Simulation summary

Task: estimate the GGA-PBEsol result for CdZnO2 (space group P3m1, #156).
Answer: atomic volume 14 Å³/atom

Q: What does r²SCAN give for SrCa2Te3 (space group P-3m1)?
A: The average electron effective mass is 0.36 mₑ.

Q: What does r²SCAN+SOC give for PtZn3 (space group I4/mmm)?
A: The atomic volume is 14 Å³/atom.

Q: What does WC give for Sc2CuAgO4 (space group C2/m) (at 4.5 GPa)?
A: The average electron effective mass is 0.64 mₑ.

Q: What does r²SCAN give for RbKAg2Cl6 (space group P-1) (remark: doubtful: two programs disagree under PBEsol)?
A: The unit-cell edge length a is 4.311 Å and the shortest K–neighbor distance in the first coordination shell is 3.063 Å.

Q: What does DFT-LDA give for IrAl3 (space group P63/mmc, #194)?
A: The atomic volume is 15 Å³/atom.

Task: estimate the rVV10 result for C18H14O2Se2 (space group P-1, #2) (-1.5% biaxial strain in the (010) plane) (remark: doubtful).
Answer: average electron effective mass 0.97 mₑ

Task: estimate the r²SCAN result for CdSnBi2 (space group Fm-3m) (at 6 GPa).
Answer: N(E) within ~0.2 eV of EF 0.523 states/eV per atom and mean Fermi velocity ⟨vF⟩ 9.464 10⁵ m/s

Task: estimate the r²SCAN result for Y3AlO6 (space group R3, #146) (at 9 GPa).
Answer: unit-cell edge length a 5.485 Å, cell parameter along the c axis 13.72 Å, mass per unit volume 5.431 g/cm^3 and mean NN distance 1.993 Å

Task: estimate the HSE result for TiAg2Al (space group P4/mmm, #123).
Answer: elastic tensor component C13 95.45 GPa, elastic tensor component C33 111.3 GPa, elastic tensor component C44 72.21 GPa, maximum local spin moment 1.128 μ_B, ν (Hill average) 0.322 and longitudinal wave speed cL in a polycrystal 4.735 km s⁻¹

Q: What does PET-MAD-S 1.6 (machine-learned potential) give for NaCaP (space group F-43m, #216)?
A: The enthalpy of formation is -1.0 eV/atom.

Task: estimate the r²SCAN+D3(BJ) result for Te2O2SeS (space group Pm, #6) (-1% biaxial strain in the (001) plane).
Answer: atomic volume 19 Å³/atom

Q: What does PBEsol+DMFT give for V4N3 (space group R-3m, #166) (on the lattice of Ti4N3)?
A: The largest paramagnetic-state d-shell local moment at long times is 0.491 μ_B, the maximum instantaneous local moment of a d shell is 1.859 μ_B and the quasiparticle mass renormalisation is 1.533.

Task: estimate the HSE result for Fe2Si8As3P5 (space group P1, #1) (P1 order with 47% unlike pairs).
Answer: calculated direct band gap 1.887 eV and relative energy vs. the P1 ordering with 58% heteroatomic pairs 5.396 meV per atom

Task: estimate the rVV10 result for C10O10Mn2 (space group C2/c, #15) (remark: doubtful).
Answer: average electron effective mass 3.59 mₑ

Task: estimate the r²SCAN result for Nb4Re (space group I4/m).
Answer: calculated band gap Eg 0.0 eV